DFT results

CoCl3 (cobaltic chloride) in P-31m, atomically thin sheet, 1 layer thick | LDA | calculated smallest direct gap: 1.040 eV
Sb6S4Se2Te3, atomically thin sheet | PBEsol (remark: doubtful) | ionization potential: 5.0 eV
Pt2S3Se, atomically thin sheet | HSE06 | electron affinity: 4.3 eV
ruthenium aluminum silicide (RuAl6Si2) in P31m | r²SCAN | density of states within about 0.4 eV of the Fermi level: 0.281 states/eV per atom
gallium aluminum selenide (GaAlSe3) in Cmc21, atomically thin sheet, 1 layer thick | HSE06+D3 | calculated band gap: 3.0 eV
lanthanum palladium phosphide (La2Pd5P2) in P4/mmm, neutral phosphorus interstitial (P_i), 36-atom cell, chemical potentials of the pure elements | HSE06 (remark: doubtful: it includes the strain energy of another functional's geometry) | defect formation energy: 0.2 eV
AlSn4 intermetallic, (001)-oriented film, ~13 Å thick, outermost Sn replaced by Pb | HSE06 | density of states within about 0.2 eV of the Fermi level: 0.381 states/eV per atom
beta-chromium heminitride, (10-10) face, 8.2 Å slab | HSE12s | calculated band gap: 0.0 eV [expt.: bulk Cr2N (P-31m): band gap 0 eV (metallic, no gap)]
SrMgAg2Ga2 in P-3m1, (10-10) surface, 11.6 Å film | r²SCAN | density of states within about 0.2 eV of the Fermi level: 0.505 states/eV per atom
niobium vanadium carbide (Nb2V2C3) in C2/m, chromium atom occupying a vanadium lattice site (Cr_V), 25% Cr substitution | r²SCAN | lattice constant a: 10.40 Å | lattice constant b: 3.064 Å | lattice constant c: 5.206 Å | mean distance from the doped site to its 4 nearest neighbours: 1.980 Å | change in volume per atom: -0.912 %
HfTiMoNi, (110) film, about 9 Å thick, with Pt for the outermost Ni | HISS | calculated band gap: 0.0 eV
ScPtPd2 in P4/mmm, neutral Pt-on-Pd antisite, 32-atom cell, from the pure elements | r²SCAN | defect formation energy: -0.3 eV
GaIn3Sb2PAs in Pm | r²SCAN | mean distance from Sb to its 4 nearest neighbours: 2.756 Å
MgLaCoAl2 intermetallic in P4/mmm, nickel atom occupying a cobalt lattice site (Ni_Co), 1-in-8 replacement | AM05 (remark: doubtful: it includes the strain energy of another functional's geometry) | substitution energy: 0.0 eV
cadmium mercury telluride (Cd2HgTe3), (100)-oriented film, ~14 Å thick ({11-20} of the parent hexagonal lattice), outermost Te replaced by Se | HISS | electron affinity: 4.1 eV
K2Cu4Nb2TeSe7 in P1, middle pair | HSE06 | shortest distance between the two Te atoms: 5.024 Å